Simulation summary

| Crystal | Space group | System | Functional | Remark | E_surf [J/m²] |
|---|---|---|---|---|---|
| LiAsSe2 | C2/m | (110) surface, 16.2 Å film | DFT (r2SCAN) | doubtful: it includes the strain energy of another functional's geometry | 0.09 |